r2SCAN gives CeCuAsH (P-3m1) a volumetric mass density of 7.11 g/cm³ and a cohesive energy per atom of 4.20 eV atom⁻¹.
Experimentally, BaCu2SnSe4 (Ama2) has a density of 5.555 g/cm³ (orthorhombic, X-ray density). PBEsol gives BaCu2SnSe4 (Ama2) a volumetric mass density of 5.66 g/cm³ and an E$_{hull}$ (compound itself excluded from the hull) of -1 meV atom⁻¹.
r2SCAN gives Sr2Ni (C2/m) a volumetric mass density of 3.44 g/cm³, an E$_{hull}$ (compound itself excluded from the hull) of 26 meV atom⁻¹, a cohesive energy per atom of 2.75 eV atom⁻¹ and a DOS at E$_{F}$ of 0.63 per eV per atom.
r2SCAN predicts that monoclinic La$_{2}$AlCrO$_{6}$ (P2$_{1}$/c) has a volumetric mass density of 6.64 g/cm³, an E$_{hull}$ (compound itself excluded from the hull) of 6 meV atom⁻¹ and a cohesive energy per atom of 6.59 eV atom⁻¹.
r2SCAN gives cubic Ti$_{3}$Al$_{2}$O (P4$_{1}$32) a volumetric mass density of 4.35 g/cm³, an E$_{hull}$ (compound itself excluded from the hull) of -48 meV atom⁻¹, a cohesive energy per atom of 5.29 eV atom⁻¹ and a DOS at E$_{F}$ of 0.38 per eV per atom.
r2SCAN+rVV10 gives triclinic LiBeBO$_{3}$ (P$\bar{1}$) a volumetric mass density of 2.49 g/cm³, an E$_{hull}$ (compound itself excluded from the hull) of 22 meV atom⁻¹ and a cohesive energy per atom of 6.11 eV atom⁻¹.
Experimentally, Cu2ZnSnS4 (kesterite, I-4) has a density of 4.564 g/cm³ (300 K, X-ray). r2SCAN predicts that orthorhombic copper zinc tin sulfide (Pmn2$_{1}$) has a volumetric mass density of 4.60 g/cm³, an E$_{hull}$ (compound itself excluded from the hull) of 10 meV atom⁻¹ and a cohesive energy per atom of 3.61 eV atom⁻¹.
r2SCAN gives AgAlO2 (Pna21) a volumetric mass density of 5.44 g/cm³, an E$_{hull}$ (compound itself excluded from the hull) of 83 meV atom⁻¹ and a cohesive energy per atom of 5.13 eV atom⁻¹.